hexagonal germanium(IV) oxide, neutral V_Ge defect, simulation box of 27 atoms
functional: PBE0@PBE
calculated highest occupied to lowest unoccupied eigenvalue gap: 1.507 eV
cell spin magnetic moment: 4 μ_B
largest local magnetic moment (spin contribution): 0.609 μ_B

rhombohedral arsenic, Bi_As defect, substitution level 1/32
functional: LDA
calculated highest occupied to lowest unoccupied eigenvalue gap: 0.000 eV

Si3Sb4 [I-43d], Ga_Si defect, 8.33% Ga-doped
functional: LAK
calculated highest occupied to lowest unoccupied eigenvalue gap: 0.000 eV

palladium ditelluride [Pa-3], neutral V_Pd defect, simulation box of 24 atoms
functional: HSEsol
calculated highest occupied to lowest unoccupied eigenvalue gap: 0.052 eV